DFT results

compound	symmetry	system	method	remark	result
4H-SiC	P63mc	Al on C's site, 4H polytype, hexagonal (h) C site, charge +3, 2 unpaired electrons, Al relaxed off the site, like an interstitial beside a vacancy, no free-carrier scattering, 1e20 defects/cm³	PBEsol (partly with r2SCAN force constants) + T-matrix and Boltzmann transport	the same calculation in r2SCAN missed its lab check on dopants that give free carriers; the defect's scattering is probably a little low; leaves out scattering by the defect's spin or reorientation; from a small supercell, whose images affect the defect strongly	mean phonon-defect scattering rate from the force-constant change alone (2 THz) 2.2 ns⁻¹; mean phonon-defect scattering rate from the force-constant change alone (3 THz) 22 ns⁻¹; mean phonon-defect scattering rate from the force-constant change alone (4 THz) 240 ns⁻¹; mean phonon-defect scattering rate from the force-constant change alone (6 THz) 260 ns⁻¹; mean phonon-defect scattering rate from the force-constant change alone (8 THz) 200 ns⁻¹; mean phonon-defect scattering rate from the force-constant change alone (12 THz) 190 ns⁻¹
the reaction Al(CH3CH(CH2)CH3)I2* → AlI2* + CH3CH(CH2)CH3* on Al/Cu-terminated θ-CuAl2(101)	-	-	optB88-vdW//rev-vdW-DF2	this method puts whole depositions too far uphill	reaction energy (each species adsorbed separately) 0.34 eV
a-InGaZnO4 cooled at a rate of 270 × 10¹² K/s	-	O atom (neighbours Ga at 1.98 Å (which has 5 O), In at 2.07 Å (4 O), In at 2.08 Å (5 O); 3.18 Å from the defect) at an O vacancy (charge +2; the missing O was bonded to 2 In, 1 Ga and 1 Zn; nearest metals In at 2.3 Å, Zn at 2.5 Å, In at 3.0 Å, Ga at 3.3 Å and Ga at 3.4 Å)	r2SCAN with half a core hole	such values missed their lab check; a learned potential made the glass; includes a lasting rearrangement of the glass	shift of the onset of the O K-edge absorption (relative to the same atom without the defect) -0.51 eV; shift of the centroid of the O K-edge absorption (relative to the same atom without the defect) 0.02 eV
β-Si3N4(0001) with surface densities of 6.0 nm⁻² for NH2 and 6.0 nm⁻² for NH	-	band of the twist of NH2 bonded to Hf and N (mixed with the rock of NH2 bonded to Hf and N; bend of NH bonded to Hf and N; one mode per cell) at the reacting site after the step N-HfCl3* + N2H4 → N-HfCl2(NHNH2)* + HCl (earlier: HfCl4 binds at N-H and loses Cl as HCl), slab model with a cell area of 1.5 nm²	PBEsol	such values missed their lab check in r2SCAN+rVV10; the product may have lower forms	harmonic wavenumber 1125 cm-1
amorphous ternary oxide containing indium and gallium in a mole ratio of 3 to 1	-	Ga atom (bonded to 5 O; 3.61 Å from the defect) at an O vacancy (charge +2; the missing O was bonded to 3 In; nearest metals In at 2.4 Å, In at 2.6 Å, In at 2.8 Å, In at 2.8 Å and Ga at 2.9 Å)	HSE06 on r2SCAN geometries	such values missed their lab check; a learned potential made the glass; the sign means little, as η is near 1	quadrupole coupling C_Q of ⁷¹Ga 21.4 MHz
α-GaN	-	complex of F in an interstitial position and a P substitutional on N, total magnetic moment 0 μB for q = +1 and 1 μB for q = 0	DD-r2SCAN	one charge is never the lowest (negative U)	mass-weighted displacement ΔQ between the charge states (+1/0) 6.02 amu^½ Å; largest displacement of an atom between the charge states (+1/0) 0.83 Å
a free-standing (100) film of 6 cation layers cut from polar orthorhombic (Pca21) HfO2	-	polar axis c, 1×2 cell, bare, doped with 1 Be for Hf and 1 O vacancy per 51 Å² cell, dopants in the second cation layer	r2SCAN on r2SCAN+rVV10 geometries	the same calculation in r2SCAN+rVV10 missed its lab check; the doped film is only metastable with the dopants in the middle; includes a rearrangement of a face with the dopants in the middle	segregation energy from the film's middle (negative if favorable) -0.679 eV per Be
the reaction Mo(PF3)6* → Mo(PF3)5* + PF3* on Mo(110) precovered with 6.8 O per nm²	-	1.75 nm² cell	optB88-vdW//rev-vdW-DF2	the same calculation in rev-vdW-DF2 missed its lab check on clean surfaces' barriers	activation barrier from the adsorbed reactant 1.34 eV; energy of the transition state relative to the gas-phase reactant 0.46 eV
gas-phase dissociative electron attachment e⁻ + Sc(SMe)3 → Sc(SMe)2 + SMe⁻	-	-	ωB97M-V//ωB97X-D3(BJ)	not checked against measurements	thermochemical threshold energy at 0 K 1.92 eV
O vacancy with 2 N in place of 2 O beside it near the interface of amorphous Al2O3 on amorphous InGaZnO4	-	0.4 Å from interface 2 on the amorphous Al2O3 side	HSE06	one site in one model; shallow levels aren't counted; involves a charge at which two N have bonded as N2 or its anion; the defect moves or rebonds away from this site; includes a wider rearrangement of the stack	stable charge with the Fermi level at the VBM of amorphous InGaZnO4 6 e
O vacancy with added NH near the interface of orthorhombic HfO2(100) on amorphous SiO2	-	orthorhombic HfO2 side, distance to interface 1 = 0.3 Å	HISS	one site in one model; a metastable level in HSE06; a nearby site is lower; a lower state of another sort isn't counted; includes a wider rearrangement of the stack; its depth differs with its charge; the same calculation in HSE06 missed its lab check	transition level above valence band of orthorhombic HfO2 (+2/+1) 2.68 eV
protonolysis reaction WCl2F3(g) + HF(g) → WClF4(g) + HCl(g)	-	-	ωB97X-D3(BJ)	-	W-Cl distance (reacting bond in the first reactant) 2.23 Å; W-Cl Mayer bond order (reacting bond in the first reactant) 1.24; Hirshfeld charge on the W in the first reactant 0.77 e; H-F distance (reacting bond in the second reactant) 0.93 Å; H-F Mayer bond order (reacting bond in the second reactant) 0.97